Crystal, Symmetry, System, Theory, Remark, Result
ordered Ga0.125Al0.875N, Cm, "interstitial Ru, ordered alloy", hybrid DFT (HSE06), -, Ru–N nearest-neighbour bond length for charge +3 2.01 Å; Ru–N nearest-neighbour bond length for charge +2 2.15 Å; Ru–N nearest-neighbour bond length for charge +1 2.14 Å; Ru–N nearest-neighbour bond length for charge 0 2.02 Å; Ru–N nearest-neighbour bond length for charge -1 2.00 Å; Ru–N nearest-neighbour bond length for charge -2 2.07 Å
wurtzite InN, P6_3mc, Ru on the In site, hybrid DFT (HSE06), this charge state isn't settled, Ru–N nearest-neighbour bond length for charge +3 1.87 Å; Ru dopant offset from the lattice site at q = +3 0.01 Å; Ru–N nearest-neighbour bond length for charge +2 1.91 Å; Ru dopant offset from the lattice site at q = +2 0.03 Å
Ta3N5, Cmcm, interstitial Ru, DFT (r2SCAN), -, Ru–N nearest-neighbour bond length for charge +6 2.07 Å; Ru–N nearest-neighbour bond length for charge +5 2.11 Å; Ru–N nearest-neighbour bond length for charge +4 2.13 Å; Ru–N nearest-neighbour bond length for charge +2 2.09 Å; Ru–N nearest-neighbour bond length for charge +1 2.15 Å; Ru–N nearest-neighbour bond length for charge 0 2.15 Å